crystal; theory; remark; result
Ti2Cu3 on β-Ga2O3(001); r2SCAN with HSE06 band edges; this method failed its lab check; "electron barrier height 0.15 eV; hole barrier height 4.04 eV"
film of cubic AlAs(110) on tetragonal BaSrTi2O6(100) [perovskite (110)]; r2SCAN+rVV10; -; "work of separation 1.61 J/m^2; shortest distance across the interface 1.81 Å; interfacial dipole shift 1.87 eV"
film of hexagonal TaS2(0001) on monoclinic SnNb2O6(100); r2SCAN+rVV10; -; "shortest distance across the interface 3.17 Å; interfacial dipole shift 0.64 eV"
Pmn21 Ag3PSe4(010) on Pmn21 Cu2HgSiSe4(010); r2SCAN+rVV10 with HSE06 band edges; -; "valence band offset of the film with respect to the substrate -0.10 eV; conduction band offset of the film with respect to the substrate 0.19 eV"
film of cubic PrHg(110) on rhombohedral GeSb2Te4(0001); r2SCAN+rVV10; -; "shortest distance across the interface 2.75 Å; interfacial dipole shift -1.06 eV"
amorphous Si0.9Nb0.1O2.05 on GaN; r2SCAN with hybrid band edges; a learned potential made the glass; valence-band offset ΔEv (hole barrier) 2.292 eV
BaSi on Si(111), with interfacial La; DFT (r2SCAN); -; specific interfacial energy 0.02 J/m^2
film of tetragonal MnPt(001) on tetragonal PbTiO3(100); r2SCAN+rVV10; -; "shortest distance across the interface 1.98 Å; interfacial dipole shift 0.83 eV"
P6/mmm ThNi2(0001) on F-43m BAs(111)B; r2SCAN+rVV10; this method failed a lab check: work of separation; work of separation 2.77 J/m^2
Hg0.125Cd0.6875Mg0.1875Te/Hg0.4375Cd0.5625Te heterostructure (substrate: CdTe(001)); HSE06+SOC; -; "conduction band offset of the second layer with respect to the first layer -0.503 eV; valence band offset of the first layer with respect to the second layer -0.269 eV; computed band gap of the first layer 1.288 eV; computed band gap of the second layer 0.516 eV"
film of tetragonal TbAsO4(100) on trigonal Hf2N2S(0001); r2SCAN+rVV10; -; "work of separation 1.17 J/m^2; shortest distance across the interface 2.12 Å; interfacial dipole shift -0.43 eV"
film of trigonal PdTe2(0001) on orthorhombic RuAs2(010); r2SCAN+rVV10; this method failed a lab check: work of separation; work of separation 0.80 J/m^2
Cmc21 Si2N2O(110) on Pm-3m SrMnO3(111); r2SCAN+rVV10; -; "work of separation 2.34 J/m^2; shortest distance across the interface 1.61 Å; interfacial dipole shift 2.50 eV"
film of rhombohedral PtTe(0001) on rhombohedral SrUO4(01-12); r2SCAN+rVV10; -; "shortest distance across the interface 3.30 Å; interfacial dipole shift -0.17 eV"
CoOs gate electrode on amorphous HfO2; r2SCAN with HSE06 band edges; "a learned potential made the glass; doubtful"; hole barrier height 3.424 eV
I4/mmm In(101) on P6/mmm TaB2(10-11); r2SCAN+rVV10; -; "work of separation 1.62 J/m^2; shortest distance across the interface 2.44 Å; contact potential across the interface -0.49 eV"